Computed values

Q: What does DFT-PBEsol give for Cd on the Al site (Cd_Al) (next to 5 Al and 6 Cu) in eta2-AlCu (1 in 15)?
A: The substitution energy is 0.5 eV.

Task: estimate the DFT-r2SCAN result for Ta on the Sc site (Ta_Sc) (site 2 of 2) in S3Sc2 in Fddd (12.5% Ta).
Answer: lattice constant a 7.279 Å, lattice constant b 10.28 Å, lattice constant c 22.04 Å, mean distance from the doped site to its 6 nearest neighbours 2.495 Å and change in volume per atom -3.530 %

Task: estimate the HSE06+D3 result for a nanosheet of Hf3Pt2Se10 in C2/m (1 layer).
Answer: ionization energy 5.8 eV

Task: estimate the DFT-PBEsol result for the AgGdMg (10-10) surface in P-62m (6.6 Å film) (remark: not the ground state; doubtful: the cell's symmetry or starting geometry may have kept it from a lower structure).
Answer: surface energy 1.5 J/m2